{"compound": "interstitial H near the interface of monoclinic HfO2(001) on amorphous SiO2", "system": "0.5 Å into the amorphous SiO2 from interface 1, bonded to 1 O at charge +1, bonded to 2 Hf at charge -1", "method": "HISS", "remark": "one site in one model; shallow levels aren't counted; its depth differs with its charge", "stable charge state with the Fermi level at the VBM of monoclinic HfO2 [e]": 1, "most stable charge state with the Fermi level at the conduction-band minimum of monoclinic HfO2 [e]": -1}
{"compound": "clean (110) facet of Mo", "system": "reaction Ru(tmm)(CO)3 → Ru(tmm)(CO)2* + CO* (Ru(tmm)(CO)3 = tricarbonyl(trimethylenemethane)ruthenium) at a full inhibitor layer of bis(dimethylamino)dimethylsilane (bound by SiMe2(NMe2)2 → SiC6H17N2* + ½ H2; 2.0 per nm²), at a gas pressure of 10 Pa, in a 1.54 nm² simulation cell", "method": "transition-state theory on optB88-vdW//r2SCAN+rVV10", "remark": "not checked against measurements; from a constrained structure, not a true saddle; the inhibitors move aside, over an unknown barrier; the rate leaves out the wait in a deeper state, so may be far too fast; the top may be a constrained point on the way into the layer; with estimated vibrations", "log10 of the site-normalised net rate (s⁻¹) at 150 °C, parallel reactions not considered": 3.9, "log10 of the site-normalised net rate (s⁻¹) at 250 °C, parallel reactions not considered": 2.9, "log10 of the site-normalised net rate (s⁻¹) at 350 °C, parallel reactions not considered": 2.1}
{"compound": "VC", "space_group": "Fm-3m, cubic", "system": "v_C[0], μ_C taken from the elemental phase", "method": "PBEsol on rescaled r2SCAN geometries", "remark": "not checked against measurements; run without spin, though r2SCAN would give the crystal moments", "defect formation energy [eV]": -0.58}
{"compound": "reaction SeOF3(g) + e⁻ → SeF3⁺(g) + O⁻(g) + e⁻", "method": "B2GP-PLYP-D3(BJ)//ωB97X-D3(BJ)", "remark": "not checked against measurements", "E_th (thermochemical, 0 K) [eV]": 9.99}
{"compound": "the aqueous cleavage of the Ga-N bond of GaCl2(H2O)-NH2 (a cluster model of GaN) by water", "system": "3 further explicit waters, in pure water, hydrolysis", "method": "LC-ωPBE-D3(BJ)/SMD//B3LYP-D4", "remark": "this method missed its lab check; the change with temperature is unreliable; the metal has fewer neighbors than in many solids, so may react far more easily than its film; the metal may hold too few waters; ωB97M-V's barriers on metals are below measured ones", "log10(k_Eyring/s⁻¹) per bond at 80 °C in pure water": 3.6, "log10(k_Eyring/s⁻¹) per bond at 160 °C in pure water": 4.0}
{"compound": "VSi2", "space_group": "P6222, hexagonal", "system": "V randomly substituted for Si, 9% of Si sites, equivalent to 5.8 per 100 total lattice sites, no thermal vibrations, isotropic average", "method": "LDA + Kubo-Greenwood on PBEsol geometries", "remark": "not checked against measurements; the host has few or slow carriers, so it may be off severalfold", "residual electrical resistivity [μΩ cm]": 169, "ρ_res/c (c = defect concentration) [μΩ cm per % of sites]": 29}
{"compound": "a-SiO2 with 1.4 free OH/nm²", "system": "ligand transfer O* + NbCl5 → O-NbCl4* + Cl*, which hands Cl to a top Si atom (originally bonded to 4 O), in-plane supercell area: 1.45 nm2", "method": "r2SCAN+rVV10", "remark": "not checked against measurements; a higher saddle may lie on the way; a lower path may exist; one patch of a glass that a learned potential made; the site is in a strained three-membered ring; the surface is metastable, as it has a lower form", "reaction barrier with respect to the adsorbed reactant [eV]": 0.89, "E_TS − E_separated reactants [eV]": -0.09, "E_b,rev [eV]": 1.65, "effective activation energy E_a,eff (largest uphill climb from any state to a later one) [eV]": 0.89}
{"compound": "3C-SiC", "system": "Fe_Si, zero net charge", "method": "DFT (r2SCAN)", "onsite force constant Φ_ii of the iron atom along any direction [eV/Å²]": 23.1}
{"compound": "gas-phase dissociative electron attachment e⁻ + Li(dmae) → Li⁻ + dmae", "system": "dmae: 2-dimethylaminoethoxo", "method": "PBE0-D3(BJ)//ωB97X-D3(BJ)", "remark": "not checked against measurements", "E_th (thermochemical, 0 K) [eV]": 3.43}
{"compound": "Mg/Sn co-substituted wurtzite GaN with cation-site fractions of 4.17% Mg and 4.17% Sn", "system": "cell and ions relaxed to zero stress, single Ga44Mg2Sn2N48 SQS cell", "method": "r2SCAN+rVV10", "remark": "not checked against measurements", "basal-plane static dielectric constant at fixed strain": 9.67, "ε_∥(0) for E ∥ c at fixed strain": 10.74}
{"compound": "SiBr4 adspecies on the Si termination of Mo3Si(110)", "method": "optB88-vdW//rev-vdW-DF2", "remark": "the same calculation in rev-vdW-DF2 missed its lab check", "energy of adsorption (negative = exothermic) [eV]": -0.73, "E_form (ref. HBr(g), SiH4(g), H2(g)) [eV]": -3.81}
{"compound": "Pca2_1 HfO2 (001) slab in vacuum (6 cation layers)", "system": "polar axis c, 1×2 cell, with 2 × (OH⁻ added on the positive face and H⁺ added on the negative face), doped with 1 Y for Hf and 1 interstitial H per 52 Å² cell, dopants in the outermost cation layer at the polarization's positive face", "method": "r2SCAN on r2SCAN+rVV10 geometries", "remark": "not checked against measurements; sensitive to the arrangement of H", "vacuum-level step change ΔΔE_vac (doped minus undoped, positive minus negative side of the polarisation) [eV]": -0.56}
{"compound": "B–O cleavage of [B(OH)F2-OSiH3]⁻(aq) by HF2⁻(aq) (borosilicate glass cluster model)", "system": "dissociative reaction path, 1 M etchant, 3 added explicit waters", "method": "r2SCAN-D4/SMD//B3LYP-D4", "remark": "this method missed its lab check; no saddle was found, so a constrained structure stands in for it; continuum solvation is poor at so high a charge", "relative free energy of TS2 at 25 °C (B-F bond formation, separated reactants taken as zero) [kJ/mol]": 77.6}
{"compound": "MeSH adsorbed on TiN(111), with a full layer of O in the places of the next N", "system": "molecular adsorption, coverage 1.08 nm⁻²", "method": "vdW-DF2", "remark": "the slab relaxes otherwise than in r2SCAN+rVV10; an idealized termination", "shortest S(adsorbate)-Ti(surface) bond length [Å]": 2.58}
{"compound": "tetragonal KNbO3(001) film (space group P4mm) between two short-circuited NbO2-terminated SrNbO3(001) electrodes", "system": "17 cation planes thick, ending in KO, cubic perovskite SrNbO3 strained to fit the film, abrupt single-domain model, polarity named as it started", "method": "PBEsol with a finer k-mesh on r2SCAN+rVV10 geometries", "remark": "the same calculation in HSE06 missed its lab check; the film lost most of its polarization as it relaxed; sensitive to the k-mesh; carriers spilled into the film in r2SCAN+rVV10, so barriers and fields reflect a pinned band edge, not the interface; rough, as the potential in the film isn't linear", "n-type SBH (polarization away from the interface) [eV]": -0.40, "n-type Schottky barrier with polarisation pointing towards the interface [eV]": -0.44, "p-type Schottky barrier with polarisation pointing away from the interface [eV]": 1.91, "Schottky barrier for holes Φ_Bp (P toward the contact) [eV]": 1.96}
{"compound": "isolated system of one neutral neon atom and one neutral krypton atom", "system": "classical trajectories on the repulsive branch of the lowest potential curve found, at the stated c.m. energy", "method": "scalar-relativistic CCSD(T)", "remark": "the same calculation in r2SCAN missed its lab check on noble gases' repulsion below 80 eV", "momentum-transfer cross section at 100 eV [Å²]": 3.06, "momentum-transfer cross section at 300 eV [Å²]": 1.75, "momentum-transfer cross section at 1000 eV [Å²]": 0.852, "momentum-transfer cross section at 3000 eV [Å²]": 0.382}
{"compound": "Si(100)-(2×1), with one H on each dimer atom", "system": "etch step Cl2(g) → Cl (on a further Si) + Cl (on the site's own Si and its neighbour Si), with the surface's Si-Si parted (the first reaction of Cl2 near the Si-H end group's bond of (*Si)2(*SiH)SiH), 1.18 nm² cell", "method": "transition-state theory on rev-vdW-DF2//r2SCAN+rVV10", "remark": "r2SCAN+rVV10 missed its lab check on barriers; another bond may react more easily", "log10 of the reaction rate per free site (s⁻¹) from the gas at 1 Torr and 25 °C": 2.4, "log10 of the reaction rate per free site (s⁻¹) from the gas at 1 Torr and 250 °C": 2.6, "log10 of the reaction rate per free site (s⁻¹) from the gas at 1 Torr and 600 °C": 2.9, "log10 of the unimolecular rate constant in s⁻¹ at 25 °C, adsorbed state to transition state": 7.8, "log10 of the unimolecular rate constant in s⁻¹ at 250 °C, adsorbed state to transition state": 9.8, "log10 of the unimolecular rate constant in s⁻¹ at 600 °C, adsorbed state to transition state": 10.9}
{"compound": "InGaZnO4", "space_group": "P2/m", "system": "Cr on Ga's site, Ga and Zn ordered in rows, charge +2, spin 1/2, about Cs symmetry, nucleus: O with 1 Cr at 1.63 Å and 2 Zn at 2.16 Å, 1.63 Å from the atom with the most spin", "method": "hybrid DFT (HSE06)", "isotropic part of the ¹⁷O hyperfine tensor [MHz]": 7.96, "¹⁷O anisotropic HFCC A_aniso (A∥ = A_iso + 2A_aniso) [MHz]": 6.94, "oxygen-17 quadrupole coupling constant (QCC) [MHz]": -1.94, "η": 0.33, "site spin magnetisation (Voronoi-cell integration) [electrons]": -0.101, "l = 0 projected spin population in the atom's PAW sphere [electrons]": -0.002}
{"compound": "gas-phase dissociation AsMe2(NHMe)⁺ → AsMe(NHMe)⁺ + CH3", "method": "ωB97M-V//ωB97X-D3(BJ)", "remark": "not checked against measurements", "dissociation energy D_0 [eV]": 1.57}
{"compound": "Pca2_1 HfO2:(Al,Ce) with 12.5% Al and 6.25% Ce on the cation sublattice and 3.12% charge-compensating V_O on the O sublattice", "system": "zero stress, single Hf26Al4Ce2O62 SQS, single domain, axis 1 ∥ long axis, axis 3 ∥ P (fluorite reference)", "method": "r2SCAN+rVV10", "electronic (clamped-ion) part of the piezoelectric coefficient e33 [C m⁻²]": 0.50, "internal-strain term of e33 [C m⁻²]": -2.91, "frozen-ion elastic constant C33 [GPa]": 436}
{"compound": "gaseous AlEtCl2", "system": "name: dichloro(ethyl)aluminium", "method": "binary-encounter-Bethe (BEB) theory on Hartree-Fock orbitals with an ωB97M-V threshold", "remark": "not checked against measurements", "⟨σ_ion v⟩ for Maxwellian electrons at kT_e = 2 eV [m³/s]": 2.1e-16, "⟨σ_ion v⟩ for Maxwellian electrons at kT_e = 3 eV [m³/s]": 2.2e-15, "⟨σ_ion v⟩ for Maxwellian electrons at kT_e = 5 eV [m³/s]": 1.7e-14, "⟨σ_ion v⟩ for Maxwellian electrons at kT_e = 10 eV [m³/s]": 9.5e-14}
{"compound": "oxidation of the Si-Si bond in the silicon cluster model Si(OH)3-SiH3 by H2O2 in aqueous solution", "system": "6 additional explicit waters, etchant concentration 1 mol L⁻¹, via a stepwise oxidation mechanism, not the lowest route located", "method": "ωB97M-V/C-PCM//B3LYP-D4", "remark": "this method missed its lab check", "free energy of activation ΔG_act (25 °C, max. rise from reactants or any prior minimum) [kJ/mol]": 101.2}
{"compound": "bare α-Al2O3(0001)", "system": "Cl atom (in Cl4Nb; bonded to Nb; one of 2 alike) of reacted NbCl5 (split into Cl4Nb (on Al and O) and Cl (on Al)), coverage 0.73 per nm²", "method": "r2SCAN ΔSCF on r2SCAN+rVV10 geometries", "remark": "not checked against measurements; other products may be lower", "Cl 2p3/2 binding energy minus the mean 2p3/2 binding energy of the inequivalent Cl atoms bonded to Nb in gaseous NbCl5 [eV]": -2.25, "initial-state part of the Cl 2p3/2 shift (relative to Cl bonded to Nb in gaseous NbCl5, the mean over its unlike such atoms) [eV]": -1.21, "final-state (screening) part of the Cl 2p3/2 shift (relative to Cl bonded to Nb in gaseous NbCl5, the mean over its unlike such atoms) [eV]": -1.04}
{"compound": "SiMe3(NMe2) adsorbed on hydroxylated rutile SnO2(110), with 4.7 terminal OH and 4.7 bridging OH per nm²", "system": "molecular adsorption, coverage 0.78 nm⁻²", "method": "r2SCAN+rVV10", "remark": "not checked against measurements; depends on the slab's thickness", "adsorption energy, defined as E(adsorbate/surface) − E(surface) − E(free adsorbate) [eV]": -0.79}